[harmonic transition-state theory on RPBE//rev-vdW-DF2] dissociation of adsorbed CH3CH2OH into CH3CHOH* and H* on Ru(0001) bearing 1.3 hexafluoroacetylacetonate per nm², 1.59 nm² cell, hfac: hexafluoroacetylacetonate (remark: any barrier to entering the layer is left out): log10(reaction probability per collision from the gas) at 300 °C, site blocking by the layer ignored = -10.0